DFT results

When Sc2In3AlN6 [Cmmm] is calculated with DFT-PBEsol, the wavenumber of the lowest-lying optical phonon at the Brillouin zone centre (negative if imaginary) is -176.7 cm-1.

When PS2 [C2/m] is calculated with SCAN, the calculated minimum direct band gap is 1.707 eV.